DFT results

| Compound | Space group | Functional | Reflectance (450 nm) [%] | Reflectance (550 nm) [%] | Reflectance (633 nm) [%] | Reflectance (650 nm) [%] |
|---|---|---|---|---|---|---|
| Y5Mg4Al | P4/mmm | r2SCAN | 54 | 53 | 54 | 54 |
| Y2Ga3Ge | Pmm2 | r2SCAN | 50 | 58 | 60 | 60 |
| HfNbSi | Pnma | r2SCAN | 49 | 52 | 53 | 53 |
| CrMn2Co | P4/mmm | r2SCAN | 52 | 50 | 51 | 51 |
| SrPd₄Te₂ | P4₂/mnm | r2SCAN | 45 | 46 | 50 | 50 |
| Sc₂SnP | Cmcm | r2SCAN | 42 | 45 | 44 | 43 |
| MgPdAgZn | F4̄3m | r2SCAN | 37 | 90 | 95 | 95 |
| LaCoRuO₆ | P312 | r2SCAN+U | 22 | 19 | 32 | 33 |
| NiPt₃ | Imm2 | r2SCAN | 62 | 67 | 71 | 72 |
| Mg3NiAg2In3 | P-62m | r2SCAN | 74 | 70 | 66 | 65 |
| MnPt₅Cu₂ | I4/mmm | r2SCAN | 59 | 63 | 67 | 67 |
| BaRhSiN | P4/nmm | r2SCAN | 35 | 38 | 40 | 40 |
| Ca3AgIn12 | P4/mmm | r2SCAN | 81 | 83 | 83 | 83 |
| BaNiRhGe₂ | I4̄m2 | r2SCAN | 41 | 43 | 55 | 57 |
| HfIrAl | P6̄2m | r2SCAN | 51 | 51 | 46 | 46 |
| La4CNF2 | P2/m | r2SCAN | 17 | 22 | 35 | 37 |
| Mg₂RhAl | P4mm | r2SCAN | 60 | 58 | 54 | 55 |
| Ca₂Rh₃ZnGe₄ | P4̄m2 | r2SCAN | 45 | 52 | 64 | 67 |
| BaMg₄Ag₂ | P4₂/mnm | r2SCAN | 73 | 73 | 69 | 69 |
| YRh₂Ge₂ | I4/mmm | r2SCAN | 44 | 49 | 53 | 54 |
| HfRuIr6 | P4/mmm | r2SCAN | 63 | 66 | 66 | 66 |
| Zr₂Ni₂In | P4/mbm | r2SCAN | 52 | 54 | 52 | 52 |
| YPt2Si2 | P4/nmm | r2SCAN | 36 | 42 | 46 | 49 |
| ordered Sr₀.₅Ca₀.₅Pt₄B | P6/mmm | r2SCAN | 50 | 57 | 58 | 57 |
| SrLaAg₂Ge₂ | P3̄m1 | r2SCAN | 39 | 50 | 51 | 50 |
| C15 CaPt₂ | Fd3̄m | r2SCAN | 52 | 59 | 59 | 61 |
| ScCoB2 | Pnma | r2SCAN | 46 | 48 | 47 | 47 |
| Ba₂Au₃AlGe₄ | P4̄m2 | r2SCAN | 49 | 49 | 50 | 50 |
| FeCoP₂ | P2₁/m | r2SCAN | 41 | 47 | 49 | 49 |
| Mg₃HfZr₃ | P6₃/m | r2SCAN | 59 | 56 | 54 | 54 |
| Ca₇Ag₂Au₂ | Imm2 | r2SCAN | 63 | 74 | 75 | 74 |
| MgIr₆Al₅ | Immm | r2SCAN | 41 | 44 | 47 | 48 |